First-principles data

compound  space group  system  method  remark  result  experiment
Ba3SiO5  I4/mcm  B substituting for Si, 1 in 8  HSE06  doubtful: the cell isn't fully relaxed  theoretical largest gap near EF 4.795 eV; theoretical ε(lowest unoccupied) − ε(highest occupied) 0.000 eV; total magnetization of the cell 1 μ_B; maximum atom-resolved spin moment 0.130 μ_B  -
ordered NbMo₀.₅W₀.₅Se₄  Pm, #6  -  LAK  doubtful: it includes the strain energy of another functional's geometry  formation energy per atom -0.71 eV atom⁻¹  -
CsLa₂CuSe₄  Cmcm, #63  V_La⁰, calculated in a cell of 32 atoms  PBEsol  doubtful: the moment doesn't fit the electron count, so bands are partly filled on this k-mesh  total magnetization of the cell 1.621 μ_B; maximum atom-resolved spin moment 0.186 μ_B  -
(100)-oriented AlSnS₂ surface  I4/mcm, #140  7.8-Å-thick slab  r²SCAN+SOC  -  theoretical band gap Eg 0.00 eV  -
Ge4Bi2TaNbO12  P1  -  SevenNet-0 (machine-learned potential)  doubtful: it includes the strain energy of another functional's geometry  formation energy per atom -1.67 eV atom⁻¹  -
Sc₃Al₃WO₁₂  R3, #146  -  PBE0  -  theoretical largest gap near EF 5.659 eV; theoretical ε(lowest unoccupied) − ε(highest occupied) 5.659 eV  -
In₃P₂As  P6₃mc, #186  -  mBEEF  doubtful: it includes the strain energy of another functional's geometry  formation energy per atom -0.30 eV atom⁻¹  -
Ga2PAs  Cm  O substituting for P (site 1 of 2), under +2% of biaxial strain in the (010) plane ({110} on the underlying cubic axes), 12.5% O  HSE06  -  theoretical largest gap near EF 0.432 eV; theoretical ε(lowest unoccupied) − ε(highest occupied) 0.000 eV  undoped GaP0.5As0.5 (alloy, F-43m): band gap = 2.05 eV
VSn₄S₅Se₅  P3m1, #156  Liᵢ⁰, calculated in a cell of 45 atoms  rVV10  -  density of states N(E) averaged over approximately EF ± 0.4 eV 0.325 states/eV per atom; spin polarization near the Fermi level 46.79 %  -
Cd3Hg3S5Te  P3m1  Ga substituting for Hg (site 3 of 3), 1 in 9  r²SCAN+D3(BJ)-ATM  doubtful  total magnetization of the cell 0.333 μ_B; maximum atom-resolved spin moment 0.028 μ_B  -
Sc3NO3  P21/m  -  HSE12  -  theoretical band gap Eg 2.85 eV  -
Hf₃VS₂Se₆  Cm, #8  -  r²SCAN+D3(BJ)  -  avg. interlayer spacing 6.063 Å  -
CdZnSSe  Pmn21  -  r²SCAN  -  formation energy per atom -0.84 eV atom⁻¹  -
Sr₂Ga₃  Fdd2, #43  -  r²SCAN  -  V/N 26.2 Å³/atom  -
CsGaP  Immm, #71  -  HSE03  -  density of states N(E) averaged over approximately EF ± 0.4 eV 0.136 states/eV per atom  -
Ca₄MgTe₄S  Immm, #71  -  SCAN  doubtful: it includes the strain energy of another functional's geometry  formation energy per atom -1.73 eV atom⁻¹  -